First-principles data

AgAu4Mg2Zn (#123), In(Mg) (14-fold site), 1 in 8
functional: r2SCAN+SOC
remark: doubtful: it includes the strain energy of another functional's geometry
substitution energy: 0.78 eV

cadmium indate (CdIn2O4) (#141), Pd(In), 1 in 8
functional: r²SCAN
remark: doubtful
substitution energy: 3.95 eV

CoCuNiTi (#47), Au(Ni), 1 in 8
functional: MACE-MPA-0 (machine-learned potential)
substitution energy: 0.76 eV

Cu2GaLa2 (#12), Ag(Cu), 1 in 14
functional: PBEsol
substitution energy: -0.01 eV